Simulation summary

Within r2SCAN+rVV10, the reaction Pb(Me2amd)* + F* → Pb vacancy + PbF(Me2amd)(g) (Me2amd = N,N'-dimethylacetamidinate) at a top Pb atom (originally bonded to 7 F) on β-PbF<sub>2</sub> (111) surface (surface unit cell of 1.35 nm²) (remark: not checked against measurements; may include a rearrangement of the surface; the vacancy's form may be peculiar to r2SCAN+rVV10) is found to have a ΔE<sub>des</sub> of the etch product of 2.21 eV.
The reaction Si-H + H2 → Si-H + H2 of one molecule with one Si-H bond in silicon-rich a-SiN:H ([H] = 13 at.%, cell composition Si<sub>52</sub>N<sub>56</sub>H<sub>16</sub>) (typical Si–H bond (1.46 Å), Si coordinated by 1 H + 2 N + 1 Si, leaving H bonded to 1 Si) was studied in rev-vdW-DF2 on r2SCAN+rVV10 geometries (remark: not checked against measurements; the glass is a bond-switching model), where its E(pre-reaction complex) − E(empty glass) − E(free molecule) equals 0.10 eV.
Within r²SCAN, an O atom (bonded to 2 Ga and 1 Zn; 3.00 Å from the defect) at an O vacancy (charge 0; the missing O was bonded to 1 Ga and 3 Zn; nearest metals Zn at 1.6 Å, Ga at 1.6 Å, Zn at 2.4 Å, Zn at 2.4 Å and Ga at 3.2 Å) in amorphous gallium-zinc oxide (1:5 Ga:Zn) (remark: such values missed their lab check; a learned potential made the glass) is found to have a C_Q (e²qQ/h) of ¹⁷O of 5.69 MHz and a η (EFG) of 0.49.
Within LAK ΔSCF on r2SCAN geometries, a Si atom (bonded to 3 O at 1.65 to 1.70 Å and 1 Si at 2.41 Å; 1.2 Å from the defect's centre; 5.1 Å into the amorphous SiO2 from the electrode's outer plane) at an O vacancy (3.9 Å into the amorphous SiO2 from the electrode's outer plane) in a stack of sandwich of non-crystalline SiO<sub>2</sub> between TaN(001) slabs (oxygen content raised by 4.0 atoms per nm²) (remark: atoms' shifts narrowly missed their lab check; one small model of the interface; the oxide's binding energies are probably too high) is found to have a Si 2p BE (vs. E<sub>F</sub>, calibrated to one measured line) of 102.59 eV.
Within DD-r2SCAN, a N self-interstitial adjacent to a Ge-on-Ga substitution in GaN (spin magnetic moments of 2 and 1 μB in charge states +2 and +1, respectively) (remark: the pair isn't bound at some charges; such values missed their lab check) is found to have a vertical photoluminescence energy for electron capture at charge +2 of 1.38 eV, a vertical photoionization energy for electron emission from charge state +1 of 3.09 eV, a vertical luminescence energy for valence-band hole capture, initial defect charge +1 of 0.60 eV and a vertical photoionisation energy for hole release from charge state +2 of 2.31 eV.
Within r2SCAN ΔSCF on r2SCAN+rVV10 geometries, a Ta atom (bonded to 5 Cl, and to O of the surface) of intact adsorbed TaCl5 on clean (-111)-oriented monoclinic ZrO<sub>2</sub> surface (coverage 0.75 × 10¹⁴ cm⁻²) (remark: not checked against measurements; less sure for a transition metal in a compound) is found to have a XPS chemical shift of Ta 4f7/2 vs. Ta bonded to 5 Cl in TaCl<sub>5</sub>(g) of -1.91 eV, an initial-state part of BE(Ta 4f7/2) − BE(4f7/2 of Ta bonded to 5 Cl in TaCl<sub>5</sub> gas) of -0.61 eV and a Ta 4f7/2 core-level shift minus its initial-state part, relative to Ta bonded to 5 Cl in gas-phase TaCl<sub>5</sub> of -1.30 eV.
Within r²SCAN, a Zn atom (bonded to 3 O; to 4 O without the defect; 2.48 Å from the defect) at an O vacancy holding one H (charge +1; as H on metal; the missing O was bonded to 1 In and 3 Zn; nearest metals Zn at 1.9 Å, Zn at 2.3 Å, Zn at 2.5 Å, In at 2.8 Å and Zn at 3.8 Å) in non-crystalline In–Ga–Zn oxide with [In]:[Ga]:[Zn] = 2:1:2 (remark: not checked against measurements; a learned potential made the glass; without the cell's charged background, about 0.2 eV higher per unit of positive charge; with the core hole its sign may differ) is found to have a Zn 1s binding energy shift without final-state effects, relative to the Zn average in the defect-free film of 0.60 eV and an initial-state contribution to the Zn 1s binding energy shift, referenced to the same atom with no defect present of 0.28 eV.
the reaction N<sub>2</sub>H<sub>4</sub>* → NH<sub>2</sub>NH* + H* on Ru(10-15) precovered with 0.6 p-cymene per nm² (1.69 nm² cell, cymene: p-cymene) was studied in r2SCAN+rVV10//rev-vdW-DF2 (remark: the same calculation in rev-vdW-DF2 missed its lab check on clean surfaces' barriers; the search may have missed a lower arrangement of the layer; the clean surface's cell may differ in width), where its ΔΔE_TS (covered − clean, each vs. gas phase) equals 0.12 eV.
C interstitial migration in Si<sub>2</sub>V (P6<sub>2</sub>22) (at the energy maximum along the (001) in-plane migration path, 2 Si and 2 V around C) was studied in r²SCAN, where its shortest C-Si interatomic distance equals 1.81 Å, its shortest C-V interatomic distance equals 1.82 Å, its C offset from the nearest ideal Si position equals 1.44 Å and its jump length λ of the carbon atom equals 1.30 Å.
Within GGA-PBEsol, a lone Mo adatom on the Mn-alloyed Al(111) surface, with Mn in 25% of top-layer sites (remark: the adatom is metastable, as it's lower once it enters or rearranges the surface; the adatom is partly embedded, or the surface buckles under it; the added element's arrangement is assumed) is found to have an energy change for site exchange with a surface atom of -0.731 eV.
Random substitution of aluminum by silicon in AlRh (Pm-3m) (c = 6.1/100 per lattice site, or 12% relative to Al sites only) was studied in GGA-PBEsol, where its typical Si–Si nearest-neighbor distance equals 3.42 Å, its typical interatomic distance from silicon to the closest aluminum atom equals 2.96 Å, its typical interatomic distance from silicon to the closest rhodium atom equals 2.50 Å, its typical Al–Al nearest-neighbor distance equals 2.95 Å, its typical interatomic distance from aluminum to the closest rhodium atom equals 2.56 Å and its typical Rh–Rh nearest-neighbor distance equals 2.93 Å.
The reaction Si2H6(g) + H* → SiH3* + SiH4(g) (exchange with a surface group; the molecule's Si atom gives one of its own H atoms to the leaving group, and takes the surface's) at a surface Sn atom next to Ge on Ge(001)-(2×1):H (surface cell area 2.56 nm²) was studied in HSE06-D3(BJ)//r2SCAN+rVV10 (remark: not checked against measurements), where its adsorption energy before reaction (negative if bound) equals -0.53 eV, its overall reaction energy, from separated reactants to separated products equals -0.54 eV, its reaction energy to the adsorbed product state, referenced to the separated reactants, before desorption equals -0.80 eV and its desorption energy E<sub>des</sub> (gaseous product) equals 0.27 eV.
F on O's site in amorphous In-Zn oxide (In:Zn = 1:2) (at an O site originally bonded to Zn at 1.93 Å, Zn at 2.07 Å, Zn at 2.07 Å, Zn at 2.15 Å, Zn at 2.16 Å) was studied in r²SCAN (remark: a learned potential made the glass; not checked against measurements; one site in one model), where its Fermi level, counted upwards from the conduction band minimum, at which the ion takes two electrons and parts into a neutral O vacancy and a distant ion (charge +1) equals 0.93 eV.
Within LAK on r2SCAN geometries, an In atom (bonded to 5 O; 3.92 Å from the defect) at interstitial H (charge +1; as a hydroxyl; nearest metals In at 2.6 Å, In at 2.6 Å, In at 2.9 Å, In at 3.4 Å and In at 3.5 Å) in amorphous In-Zn oxide (In:Zn = 2:1) (remark: such values missed their lab check, which had only other elements; a learned potential made the glass) is found to have a ¹¹⁵In quadrupolar coupling constant C_Q of 244 MHz.
Within r2SCAN+rVV10, a Pd-on-Al substitution in ordered AlSb<sub>0.75</sub>As<sub>0.25</sub> (P-43m) (ordered phase of the alloy) (remark: this charge state isn't settled) is found to have a Bader charge on Pd for defect charge state q = -1 of -0.31 e.
An O atom (bonded to C and Si; one of 2 alike) of intact adsorbed Si(OEt)4 on fluorinated monoclinic HfO<sub>2</sub>(-111) surface (18.3 F/nm²) (coverage 0.76 × 10¹⁴ cm⁻²) was studied in PBEsol ΔSCF on r2SCAN+rVV10 geometries (remark: not checked against measurements; the surface is metastable, as it has a lower form; a bond of the surface opens), where its ΔE<sub>B</sub>(O 1s) relative to O bound to C and Si in gaseous Si(OC₂H₅)₄ equals 1.55 eV.
A Sc-on-Si substitution adjacent to a C antisite on the Si site in 4H-CSi (global-minimum configuration found for each charge state) was studied in HSE (remark: a charge isn't stable at this strain; not checked against measurements), where its change in defect formation energy at +2% biaxial strain in the (001) plane for charge state +1, with the Fermi level at the VBM equals -46 meV.
Within HSE, Ca on Ga's site next to Li on Ga's site in beta-Ga2O3 (C2/m) (charge -2, spin 1/2, on the Ga site with 4 O at a mean 1.84 Å and the Ga site with 6 O at a mean 2.00 Å, about C1 symmetry, nucleus: Ga with 4 O at 1.78 to 1.89 Å, 3.01 Å from the atom with the most spin) is found to have a site spin magnetisation (Voronoi-cell integration) of -0.001 electrons and an atomic p spin population ρ<sub>p</sub> (PAW sphere) of -0.001 electrons.
An O atom (bonded to 1 In and 3 Zn; to 2 In and 2 Zn without the defect; 3.20 Å from the defect) at an O vacancy holding one H (charge +1; as H on metal; the missing O was bonded to 1 In and 3 Zn; nearest metals Zn at 2.0 Å, Zn at 2.1 Å, In at 2.4 Å, Zn at 2.8 Å and Zn at 3.4 Å) in amorphous indium-zinc oxide (1:3 In:Zn) was studied in r²SCAN (remark: such values missed their lab check; a learned potential made the glass), where its C_Q (e²qQ/h) of ¹⁷O equals -1.64 MHz and its η (EFG) equals 0.38.
A Zr-on-Mg substitution in MgO (charge +1, spin 1/2, about D4h symmetry, nucleus: Mg with 6 O at 2.07 to 2.14 Å, 3.02 Å from the atom with the most spin, mean of 4 alike) was studied in r2SCAN on HSE06 geometries, where its e²qQ/h for ²⁵Mg equals 1.31 MHz and its site spin magnetisation (Voronoi-cell integration) equals 0.008 electrons.
Within r²SCAN, an Y-on-Zn substitution in ordered ZnSe<sub>0.25</sub>S<sub>0.75</sub> (P-43m) (ordered phase of the alloy) is found to have an Y–S nearest-neighbour bond length for charge -1 of 2.59 Å and an yttrium displacement from the lattice site in the -1 charge state of 0.24 Å.
Within r²SCAN, an O vacancy near the interface of amorphous SiO2 on β-Ga2O3(-201) (2.9 Å into the β-Ga2O3 from interface 1, at a site bonded to 4 Ga) (remark: one site in one model; a metastable level in HSE06; not converged with the cell's size; the same calculation in HSE06 missed its lab check) is found to have a thermodynamic transition level ε(+2/+1) relative to the β-Ga<sub>2</sub>O<sub>3</sub> VBM of 2.49 eV and a thermodynamic transition level ε(-1/-2) relative to the β-Ga<sub>2</sub>O<sub>3</sub> VBM of 2.39 eV.
Within GGA-PBEsol, diffusion of Al in bulk bcc Mo (remark: the same calculation in r2SCAN missed its lab check) is found to have an energy of substitutional Al relative to the lowest-energy Al configuration there of 0.00 eV and an energy of the Al_Mo–V_Mo pair relative to the most stable Al state there of 2.89 eV.
the CoSi<sub>2</sub>/Al<sub>0.67</sub>Sc<sub>0.33</sub>N/CoSi<sub>2</sub> stack in short circuit ((0001)-oriented wurtzite film, Si-terminated (111) electrodes) (8 cation planes thick, ordered alloy with zigzag chains of the rarer cation, fluorite-type CoSi2 strained to fit the film, abrupt single-domain model, polarized from bottom to top, with one N vacancy in the outermost layer at the bottom interface, one per 83 Å², neutral cell, planes counted from the interface that the polarization points away from) was studied in r2SCAN+rVV10 (remark: not checked against measurements; an electrode reconstructed), where its out-of-plane polar cation–anion displacement δ<sub>z</sub> in cation plane 1 equals 0.50 Å, its out-of-plane polar cation–anion displacement δ<sub>z</sub> in cation plane 2 equals 0.51 Å, its out-of-plane polar cation–anion displacement δ<sub>z</sub> in cation plane 3 equals 0.51 Å, its out-of-plane polar cation–anion displacement δ<sub>z</sub> in cation plane 4 equals 0.51 Å, its out-of-plane polar cation–anion displacement δ<sub>z</sub> in cation plane 5 equals 0.51 Å and its out-of-plane polar cation–anion displacement δ<sub>z</sub> in cation plane 6 equals 0.50 Å.
The H interstitial adjacent to a Si-on-Y substitution in cubic O<sub>3</sub>Y<sub>2</sub> (charge +1, spin 1/2, on the Y site with 6 O at a mean 2.28 Å, about C1 symmetry, nucleus: O with 1 Si at 1.67 Å and 3 Y at 2.34 to 2.63 Å, 1.67 Å from the atom with the most spin) was studied in PBEsol on HSE06 geometries (remark: this charge is never the stable one), where its a<sub>iso</sub>(¹⁷O) equals -64.5 MHz, its ¹⁷O dipolar hyperfine coupling T (A∥ = a<sub>iso</sub> + 2T) equals -11.7 MHz, its eQV_zz/h at the ¹⁷O nucleus equals -2.92 MHz and its site spin magnetisation (Voronoi-cell integration) equals 0.078 electrons.
The band of the symmetric Co-Cl stretch of Cl bonded to three Co (mixed with the motion of the slab's own bonds; Mo-Cl stretch of Cl bonded to two Co and Mo; one mode per cell) at the reacting site after the step MoCl5 → MoCl4* + Cl* on bare cobalt (0001) substrate (0.8 nm² supercell) was studied in rev-vdW-DF2 (remark: such values missed their lab check in r2SCAN+rVV10; the product may have lower forms), where its band position (harmonic approximation) equals 311 cm-1.
An In-on-Ga substitution in ordered Ga<sub>0.5</sub>Al<sub>0.5</sub>Sb (P-4m2) (ordered alloy, elemental reference states for all atomic chemical potentials) was studied in HSE (remark: not checked against measurements), where its formation energy with the Fermi level at midgap equals 0.17 eV, its most stable charge state with the Fermi level at midgap equals 0.00 e and its formation energy E<sub>f</sub> of the defect with charge 0 for a Fermi level at the top of the valence band equals 0.17 eV.
polar orthorhombic (Pca21) HfO2 with La on 6.25% of the cation sites and Nb on 6.25% of the cation sites ((001) film at 0% biaxial strain, one quasi-random Hf28La2Nb2O64 cell, uniform polarization reversal with oxygen crossing the cation planes, through Pbcm) was studied in LDA (remark: the same calculation in r2SCAN+rVV10 missed its lab check; real films switch at far lower fields), where its intrinsic switching field from the maximum slope of the energy path, forward equals 18.2 MV/cm and its theoretical intrinsic coercivity from the steepest slope of the polarization-reversal path, backward equals 17.5 MV/cm.
interstitial Si near the interface of SiO2 on Si(001) (model 3) (distance to interface 1 = 1.0 Å, in a-SiO<sub>2</sub>, CN(O) = 3 at q = +2, CN(H) = 1 and CN(Si) = 3 at q = 0) was studied in HSE (remark: one site in one model; one charge is only metastable; the defect moves or rebonds away from this site; this method missed its lab check), where its ε(+2/+1) − E<sub>VBM</sub>, Si equals -0.18 eV, its trap level depth E<sub>c</sub> − E<sub>t</sub> for the +2/+1 transition, relative to E<sub>c</sub> of silicon equals 1.31 eV, its ε(+2/+1) − E<sub>VBM</sub>, a-SiO<sub>2</sub> equals 3.31 eV and its (+2/+1) charge transition level below the CBM of amorphous SiO<sub>2</sub> equals 4.17 eV.
a freestanding (100)-oriented Hf<sub>0.5</sub>Zr<sub>0.5</sub>O<sub>2</sub> thin film 6 cation layers thick, cut from the ferroelectric orthorhombic Pca2_1 phase (clean slab, biaxial strain of +3%, polar axis along c, alternating Hf/Zr layers) was studied in r2SCAN+rVV10 (remark: not checked against measurements; it may have no barrier to the lower form; only metastable; the k-mesh can miss a band edge), where its E<sub>ea</sub> (positively polarised face) equals 3.05 eV.
carbon on oxygen's site with extra hydrogen near the interface of amorphous SiO<sub>2</sub> on amorphous InGaZnO<sub>4</sub>, model 2 (in the amorphous InGaZnO<sub>4</sub>, 3.7 Å away from interface 1) was studied in HSE (remark: one site in one model; one charge is only metastable; the glass itself may hold the carrier; includes a wider rearrangement of the stack; this method missed its lab check), where its ε(+1/0) − E<sub>VBM</sub>, a-InGaZnO<sub>4</sub> equals 2.77 eV.
Within PBEsol on HSE06 geometries, a Ti-on-Al substitution adjacent to a C-on-N substitution in AlN (charge +1, spin 1/2, about C3v symmetry, nucleus: Ti with 3 N at 1.92 Å and 1 C at 1.97 Å, part of the defect, 1.97 Å from the atom with the most spin) (remark: transition-metal guests' couplings missed their lab check; the orbital term is left out, and may be large) is found to have an axial component of the ⁴⁷Ti hyperfine tensor, (A∥ − a<sub>iso</sub>)/2 of -7.25 MHz.